Computed values

gaseous ZrCl4(NHMe2), name: tetrachloro(dimethylamine)zirconium by B2GP-PLYP-D3(BJ)//ωB97X-D3(BJ) (remark: not checked against measurements) => ionisation energy (vertical) 10.83 eV, adiabatic IP (cation fragments into a weakly bound complex) 8.94 eV, EA_v 0.66 eV, adiabatic electron affinity (EA_a) 1.12 eV, anion VDE 1.47 eV
reaction cyclo[CH(SiH)CHCHCHCH]* → (Cp)* + SiH* on Ni/Si-terminated NiSi(010) (axes b < a < c) by optB88-vdW//rev-vdW-DF2 (remark: not checked against measurements) => surface reaction energy ΔE, each adsorbate in its own cell -0.19 eV